Calculated properties

double perovskite Ba2MnMoO6 (Fm-3m) by DFT-r2SCAN → bulk modulus 134 GPa
Pb(OH)Br (C2/m, #12) by r²SCAN+rVV10 → bulk modulus 35 GPa
Cu2GeTe2S (Imm2, #44) by r²SCAN+rVV10 → bulk modulus 65 GPa
AlSiP (R3m, #160) by DFT-r2SCAN → bulk modulus 91 GPa